DFT results

[RPBE] a 3-atom Ti cluster on Ru(0001), lowest form found, unreacted with the surface (remark: the same calculation in r2SCAN+rVV10 missed its lab check): cluster binding energy per atom vs. separated adatoms on the surface (positive = bound) = -0.03 eV, reaction energy for cluster(N) → cluster(N−1) + isolated adatom, all adsorbed = 0.02 eV, formation energy per atom relative to the bulk metal = -0.77 eV, cohesive energy per atom of the adsorbed cluster, including its bonding to the surface, vs. free atoms (positive = bound) = 5.58 eV
[detailed balance with unit sticking on optB88-vdW//rev-vdW-DF2] AlH2(CH3)/Al3Ta(110) (Al-terminated) (remark: the same calculation in rev-vdW-DF2 missed its lab check on binding energies): log10 k_des (s⁻¹) at 200 °C = -4.1, log10 k_des (s⁻¹) at 300 °C = -0.4, log10 k_des (s⁻¹) at 400 °C = 2.3
[RPBE//rev-vdW-DF2] CH2N_ads → HCN_ads + H_ads on aluminum-terminated Al3Ti(110): Ea from the adsorbed reactant = 1.36 eV
[DFT-r2SCAN] a-InGaZnO4, O atom (bonded to 2 In, 1 Ga and 1 Zn; 2.82 Å from the defect) at an O vacancy (charge +2; the missing O was bonded to 2 Ga and 1 Zn; nearest metals Zn at 1.6 Å, Ga at 2.3 Å, Ga at 2.3 Å, Ga at 2.6 Å and Ga at 3.2 Å) (remark: such values missed their lab check; a learned potential made the glass): electric quadrupole coupling constant C_Q of the O-17 nucleus = 1.27 MHz, electric-field-gradient (EFG) asymmetry η = 0.63
[ωB97M-V//ωB97X-D3(BJ)] NCO neutral loss (WF5(NCO)⁻ → WF5⁻, gas phase) (remark: not checked against measurements; far from the other functionals): dissociation energy at 0 K = 4.65 eV
[DFT-r2SCAN] monoclinic HfO2 (space group P21/c, no. 14), Mg_Hf–Sn_Hf center, charge state 0: Bader effective charge of an individual O atom at a distance of 1.2 Å from the defect center = -1.34 e, Bader effective charge of an individual O atom at a distance of 1.8 Å from the defect center = -0.74 e, Bader effective charge of an individual O atom at a distance of 2.4 Å from the defect center = -1.30 e, Bader effective charge of an individual O atom at a distance of 2.7 Å from the defect center = -1.38 e, Bader effective charge of an individual O atom at a distance of 2.8 Å from the defect center = -1.34 e, Bader charge of one O atom 3.0 Å from the defect center (lower value of the 2 types at that distance) = -1.37 e
[ωB97M-V/SMD//B3LYP-D4] first transition state in the aqueous oxidation of the Si-H bond of SiH(SiH3)2-H (a cluster model of silicon) by H2O2 with NH3, 3 further explicit waters, etchant at 1 mol/L, its parts already together, multistep oxidation; at this point: Si-O forms: Si–H(leaving group) Wiberg bond index = 0.94, IAO net charge q(Si) of the central atom = 0.30 e, IAO charge q(H) of the leaving atom = -0.14 e, Wiberg bond index (WBI) for the incipient Si–O bond = 0.19
[DFT-r2SCAN] polar o-ZrO2 (Pca2_1) with a cation sublattice that is 12.5% V and 3.12% vacant, the vacancies compensating the V, fully relaxed Zr27V4O64 supercell, one special quasi-random structure (remark: not checked against measurements): average ion-clamped dielectric constant ε∞ = 5.21
[PBE0-D3(BJ)//ωB97X-D3(BJ)] gaseous IrMeF3, name: trifluoro(methyl)iridium (remark: a ground state's spin is unsure): change in electronic energy from quartet to doublet = 0.10 eV
[DFT-HSE06] wurtzite GaN, Ga_N, overall spin moment 0 μB when the defect charge is +4, 1 μB when it is +3 (remark: one charge is never the lowest (negative U); such energies were too low in their lab check): vertical emission energy for radiative capture of an electron by the defect in charge state +4 = 1.44 eV, vertical absorption energy for exciting an electron from the defect at charge +3 to the conduction band = 2.88 eV, vertical optical emission energy, defect to valence band, charge +3 before capture = 0.33 eV, vertical photoionization energy for hole emission from charge state +4 = 1.77 eV
[PBEsol on r²SCAN+rVV10 geometries] perovskite SrTiO3 with 1 Ti replaced by Zr in a supercell of 4 formula units, film orientation: (001), biaxial strain: +1%, SG: P1, axes: pseudocubic, a ≤ b (remark: not checked against measurements; for one orientation of the dopants): mean Z*aa(Ti) = 6.20 e, avg. Ti Born effective charge (BEC, bb component) = 6.20 e, mean Born effective charge Z*cc of Ti = 6.42 e, mean Z*aa(O) = -2.93 e, avg. O Born effective charge (BEC, bb component) = -2.94 e, mean Born effective charge Z*cc of O = -3.00 e
[r²SCAN-D4//ωB97X-D3(BJ)] gas-phase DEA reaction Hf(SiH3)Cl3 + e⁻ → Hf(SiH3)Cl2⁻ + Cl (remark: not checked against measurements; a ground state's spin is unsure): minimum energy thermochemically required for the reaction at 0 K = 4.05 eV
[transition-state theory on r²SCAN+rVV10] methylated a-SiO2 slab modeling SiOCH, bearing 2.8 Si-CH3 groups and 1.4 OH groups per nm², reaction O-H* + Ru(tmm)(CO)3 → O-Ru(CO)3(tmm·H)* (Ru(tmm)(CO)3 = tricarbonyl(trimethylenemethane)ruthenium) at a full inhibitor layer of butanoic acid (bound by nPrCOOH + OH* → C4H7O2* + H2O; 0.7 per nm²), supercell area 1.45 nm², p_gas = 10 Pa (remark: not checked against measurements; one patch of a glass that a learned potential made; the slab may have a lower form; with estimated vibrations): log10 of the prefactor of the reaction from the adsorbed state in s⁻¹ at 250 °C = 13.1, log10(k/s⁻¹) from the adsorbed state at 250 °C = -11.7
[PBEsol (partly with r²SCAN force constants) + T-matrix and Boltzmann transport] wurtzite AlN (space group P63mc), Cr on Al's site, charge +1, 2 unpaired electrons, no free-carrier scattering, 1e20 defects/cm³, averaged over directions (remark: the same calculation in r2SCAN missed its lab check on dopants that give free carriers; the defect's scattering is probably a little low; leaves out scattering by the defect's spin or reorientation): lattice thermal conductivity (LTC) at T = 200 K = 301 W/m-K, lattice thermal conductivity (LTC) at T = 400 K = 140 W/m-K, lattice thermal conductivity (LTC) at T = 600 K = 93.1 W/m-K
[r²SCAN-D4//ωB97X-D3(BJ)] gas-phase dissociative electron attachment e⁻ + ZnCl(OMe) → Zn(OMe) + Cl⁻ (remark: not checked against measurements): minimum energy thermochemically required for the reaction at 0 K = 0.84 eV
[HSE06-D3(BJ)//r²SCAN+rVV10] a-Si3N4 with an areal density of 4.3 per nm² for NH2 and 4.3 per nm² for NH, reaction [C8H17O3P]H* + MoCl5 → [C8H17O3P]MoCl4* + HCl at a full inhibitor layer of octylphosphonic acid (bound by OctPO3H2 + NH2* → PC8H18O3* + NH3; 4.3 per nm²), less one molecule per cell,, A = 1.16 nm² per cell (remark: not checked against measurements; an unconfirmed saddle; its edge-sharing tetrahedra may be unusually reactive; one patch of a glass that a learned potential made; the reference layer relaxed to a lower form; the slab has a lower form): energy of the transition state with respect to the separated reactants = 0.52 eV, ΔE‡ (from the adsorbed state) = 1.18 eV
[RPBE] a single Mo adatom on Ti(0001) under 1.5% of biaxial tension (remark: the same calculation in r2SCAN+rVV10 missed its lab check on metal adatoms; functionals disagree on its spin): adsorption energy referenced to the isolated gas-phase atom (negative if bound) = -4.160 eV
[r²SCAN+rVV10] isolated MgO(100) slab of 8 cation planes built from the B1 (Fm-3m) phase, 2×2 supercell, 4 HF adsorbed on each surface per 35 Å² cell (remark: not checked against measurements; it may have no barrier to the lower form; sensitive to the arrangement of H; only metastable): ECoN in cation layer 1 (numbered from the side with the higher vacuum level) = 5.2, ECoN in cation layer 2 (numbered from the side with the higher vacuum level) = 6.0, ECoN in cation layer 3 (numbered from the side with the higher vacuum level) = 6.0, ECoN in cation layer 4 (numbered from the side with the higher vacuum level) = 6.0, ECoN in cation layer 5 (numbered from the side with the higher vacuum level) = 6.0, ECoN in cation layer 6 (numbered from the side with the higher vacuum level) = 6.0
[a collision-limit estimate on CCSD(T)//PBE0-D3(BJ)] the gas-phase reaction PMe → P + Me (remark: not checked against measurements): log10 of the upper limit to the high-pressure-limit rate constant (s⁻¹) at 200 °C = -12.0, log10 of the upper limit to the high-pressure-limit rate constant (s⁻¹) at 300 °C = -7.1, log10 of the upper limit to the high-pressure-limit rate constant (s⁻¹) at 400 °C = -3.6
[ωB97M-V//ωB97X-D3(BJ)] the gas-phase dissociation NEt2⁻ → NEt + C2H5⁻, parent molecule: diethylaminyl radical (remark: not checked against measurements): dissociation energy at 0 K = 4.05 eV
[LAK on r²SCAN geometries] amorphous In-Ga-O with In:Ga = 2:1, O atom (bonded to 1 In and 2 Ga; 2.54 Å from the defect) at interstitial H (charge -1; as H on metal; nearest metals In at 1.9 Å, Ga at 2.4 Å, In at 2.6 Å, Ga at 2.9 Å and In at 3.0 Å) (remark: such values missed their lab check; a learned potential made the glass; usually not the lowest form at this charge): electric quadrupole coupling constant C_Q of the O-17 nucleus = 5.37 MHz
[r²SCAN-D4/SMD//B3LYP-D4] aqueous oxidation of the Si-H bond of Si(NH2)3-H (a cluster model of hydrogen-rich nitride or polysilazane) by peracetic acid, microsolvated by 3 additional H2O, c(etchant) = 1 mol/L, oxidation in multiple steps (remark: this method missed its lab check; probably overstates the barrier, as another protonated group would leave first): activation free energy at 25 °C (largest rise from the reactants or any earlier minimum) = 17.2 kJ mol⁻¹, log10(k_Eyring/s⁻¹) per bond at 25 °C with 1 mol/L etchant = 9.8
[r²SCAN+rVV10 on rescaled r²SCAN geometries] Ir (space group Fm-3m, no. 225), O_i, in 1 bar H2O + 1 bar H2, provided no compound precipitates (remark: the same calculation in r2SCAN missed its lab check on heats of solution): log₁₀ ceq (dissolved O atoms per host atom, T = 100 °C) = -63.3, log₁₀ ceq (dissolved O atoms per host atom, T = 400 °C) = -36.1, log₁₀ ceq (dissolved O atoms per host atom, T = 800 °C) = -23.3
[DFT-r2SCAN] B1 ZrN, Sc_Zr (remark: not checked against measurements): diagonal component of the isotropic elastic dipole tensor, P11 = P22 = P33 (positive for lattice expansion) = -2.3 eV
[ωB97X-D3(BJ)] gaseous ReOF5⁺, doublet, cation of: pentafluorooxorhenium: Hirshfeld charge on Re = 1.13 e, Hirshfeld charge on O = -0.03 e, minimum Hirshfeld charge on a single F atom = -0.06 e, maximum Hirshfeld partial charge among the F atoms = 0.16 e, Re Hirshfeld spin population = 0.01, O Hirshfeld spin population = 0.00
[DFT-HSE06] a Ge vacancy near the interface of pseudomorphic Si0.5Ge0.5 on Si(001), 0.7 Å into the Si0.5Ge0.5 from interface 1, at a site bonded to 1 Ge + 3 Si (remark: one site in one model; shallow levels aren't counted; a nearby site is lower; a lower state of another sort isn't counted; includes a wider rearrangement of the stack): equilibrium trap charge state with the Fermi level at Ev of Si0.5Ge0.5 = 0.00 e, charge state with the lowest formation energy for EF at the CBM of Si0.5Ge0.5 = -2 e
[r²SCAN+rVV10] Si27C18O45H54 model of organosilicate glass (SiCOH) with a methyl-to-silicon ratio of 2:3, reaction Si-O + HBr → Si-Br + H-O of one molecule with one Si-O bond, one bond chosen for a low TS, 1.65 Å long, coordination 3 O + 1 C at the attacked Si and 2 Si at the leaving O, angle at that O 127° (remark: this method missed its lab check on reaction energies; the glass is a bond-switching model): reaction energy relative to the gas-phase molecule and the pristine glass (negative = exothermic) = 0.08 eV
[r²SCAN+rVV10] monoclinic (P21/c) ZrO2 with Se on 1.56% of the anion sites, stress-free, Zr32O63Se cell: volumetric mass density = 5.905 g/cm³, effective polar vibrational mode frequency = 338 cm⁻¹
[r²SCAN+rVV10] HF-exposed hydroxylated m-ZrO2(-111) (starting surface 4.5 bridging OH/nm², HF uptake 1.5 per nm²), surface area of 1.33 nm² per cell (remark: a rebuilt layer, which a real surface needn't reach): mean Bader charge before modification of surface Zr bonded to 1 F of the added atoms = 2.67 e, Q_Bader (mean, after modification) of surface Zr bonded to 1 added F = 2.70 e, mean interatomic distance, prior to modification, along the Zr–O back bonds that stay intact, for surface Zr binding 1 added F = 2.177 angstrom, post-modification average Zr–O back-bond distance (unbroken bonds) at surface Zr sites with 1 added F = 2.177 angstrom
[r²SCAN-D4/SMD//B3LYP-D4] aqueous H3PO4 etch reaction that breaks the In-O bond of [In(OH)3-OSi(OH)3]⁻ (In-silicate model cluster), microsolvated by 3 extra waters, 1 mol/L etchant, metal binds the entering ligand first (remark: this method missed its lab check; includes the metal's uptake of water; the metal may hold too few waters; forms with a further bridge, which can be much lower, were left out): ΔG of the reactant complex vs. separated reactants (25 °C) = -64.8 kJ mol⁻¹, G_rel of the 1st intermediate (intact bond, new metal-bound group other than H2O, T = 25 °C, referenced to separated reactants) = -80.9 kJ mol⁻¹, free energy of the hydrogen-transfer transition state TS2 with respect to the isolated reactants at 25 °C = -67.3 kJ mol⁻¹, Gibbs energy of the 2nd intermediate with respect to the infinitely separated reactants at 25 °C (bond retained, new group other than water coordinated to the metal) = -69.5 kJ mol⁻¹, ΔG(TS3, In–O cleavage) vs. separated reactants at 25 °C = -45.5 kJ mol⁻¹, relative free energy of the product complex (PC) at 25 °C, with the sum of the isolated reactants set to zero = -57.1 kJ mol⁻¹
[PBE0-D3(BJ)//ωB97X-D3(BJ)] the reactant complex of the gas-phase oxidative addition Ir(Me-amd)(CO) + NH3 → IrH(Me-amd)(NH2)(CO), singlet; Me-amd: N,N'-dimethylacetamidinate (remark: not checked against measurements): H − H(separated reactants) at 298 K = -166.6 kJ mol⁻¹
[r²SCAN+rVV10] wurtzite Al0.67Sc0.33N(0001) thin-film capacitor with its top and bottom Pt(111) electrodes shorted together, 8 cation planes thick, ordered alloy with zigzag chains of the rarer cation, fcc Pt strained to fit the film, abrupt single-domain model, with Si in place of all the outermost cations at its top interface, polarized away from the top interface (remark: not checked against measurements): E⊥ in the film (normal to the film plane, negative if opposing P) = 2.1 MV/cm